DFT results

LaCuPb (space group P6_3/mmc) was studied in r²SCAN, where its elastic modulus c11 equals 138 GPa, its elastic modulus c12 equals 51.3 GPa, its elastic modulus c13 equals 40.2 GPa, its elastic modulus c33 equals 80.6 GPa and its elastic modulus c44 equals 42.4 GPa. SiP2S6 (space group R3) was studied in r²SCAN+rVV10, where its electron occupation of the 3p subshell per silicon atom equals 2.2, its electron occupation of the 3p subshell per phosphorus atom equals 2.9, its electron occupation of the 3p subshell per sulfur atom equals 4.4 and its DOS-weighted average of E − E_VBM over occupied S 3p states equals -2.68 eV. CaPd6Sn4 (space group P-6m2) was studied in r²SCAN, where its R(450 nm) equals 52 %, its R(550 nm) equals 56 %, its R(633 nm) equals 53 % and its R(650 nm) equals 52 %. Y2BiSb (space group I4_1/amd) was studied in r²SCAN+rVV10, where its density of states at the Fermi level with spin-orbit coupling equals 0.14 per eV per atom. Within r²SCAN, Mg2PdGa3 (space group P6_3/mmc) is found to have an Im ε_inter at ħω = 3 eV of 13 and an Im ε_inter at ħω = 5 eV of 6.2. Y2Pt4InSn3 (space group P-4m2) was studied in r²SCAN, where its CIELAB lightness L* equals 72, its a* equals 2, its yellowness (b*) equals 5 and its chroma in the CIE L*a*b* colour space equals 6. Within r²SCAN, the 155Gd Mössbauer spectrum of GdCuO3 (space group Pnma) is found to have an isomer shift δ at the Gd site referred to a source embedded in SmPd3 of 0.53 mm/s, a Gd quadrupole coupling constant of 4.00 mm/s, a Gd-site Vzz of 9.08 ×10²¹ V/m² and an asymmetry parameter of the electric field gradient at Gd of 0.53. Within r²SCAN, LaMg2GaN (space group Cmcm) is found to have an average Bader charge of La of 1.67 e, an average Bader charge of Mg of 1.53 e, an average Bader charge of Ga of -2.63 e and an average Bader charge of N of -2.11 e.